Computed values

Compound & Space group & Case & Method & Result \\
\hline
rutile-type iridium(IV) oxide (1 0 1) surface & - & 7.7 Å slab & PBEsol & density of states N(E) averaged over approximately E$_{F}$ ± 0.2 eV 0.581 states/eV per atom \\
Pd3In2As & Cmc21 & - & PBEsol & a-axis length 11.57 Å; b-axis lattice constant 6.824 Å; unit-cell edge length c 5.602 Å; ρ$_{calc}$ 9.369 g cm⁻³; average distance from each atom to its closest neighbor 2.568 Å; minimum nearest-neighbour distance 2.456 Å \\
MgAl$_{2}$Se$_{4}$ & I$\bar{4}$ & neutral interstitial aluminum, supercell of 35 atoms & HSE06 & calculated widest gap in the density of states around E$_{F}$ 1.329 eV; calculated HOMO-LUMO gap 0.614 eV; total magnetization of the cell 1 Bohr magnetons; largest atomic spin magnetic moment 0.235 Bohr magnetons \\
MoAl (1 0 0) surface & P4/nmm & 4.8 Å slab & PBEsol & density of states N(E) averaged over approximately E$_{F}$ ± 0.2 eV 0.848 states/eV per atom \\